DFT results

(101) face of α-cristobalite (SiO$_{2}$) bearing 4.9 single silanols (≡Si–OH) per square nanometre, reaction Ga-O-H* + SiH(NMe2)3 → Ga-O-SiH(NMe2)2* + HNMe2 (next cycle's ligand exchange; following O-H* + GaMe3 → O-GaMe2* + CH4 and then O-GaMe2* + H2O → O-GaMe(OH)* + CH4 and then O-GaMe(OH)* + H2O → O-Ga(OH)2* + CH4; the grafted Ga is bonded to one O and one OH of the surface), 1.63 nm² cell / HSE06-D3(BJ)//r2SCAN+rVV10 with a ωB97M-V cluster correction (remark: r2SCAN+rVV10 missed its lab check on barriers; a barrierless path may exist; a higher saddle may lie on the way; a lower path may exist; the by-product is still bonded; the starting surface has a lower form) / reverse energy barrier from the product state before desorption 0.58 eV